First-principles data

## PdNiF₆ (No. 148)
HSE results
lowest zone-centre optic mode frequency (negative when imaginary): 138.6 cm⁻¹